Calculated properties

Calculations on Nb at the coincidence interface of Rh(111) with Ta-terminated WC-type TaN(0001) (one solute atom per 1.00 nm², matched at 16:13 surface cells, rotated by 13.9°, TaN strained by 1.5% and 1.5%) with DFT-PBEsol (remark: not checked against measurements; an idealized interface, with no sites tried inside the TaN) yield a segregation energy from a substitutional site in bulk Rh (negative if bound) (most stable site) of 0.12 eV. With RPBE, we obtain for Mg solute atom in the Σ9 (221)/[1-10] symmetric tilt GB of face-centred cubic Rh (area per solute atom of 0.87 nm²) (remark: the same calculation in r2SCAN missed its lab check) a segregation energy from a substitutional site in bulk Rh (negative if bound) (most stable site) of -0.16 eV.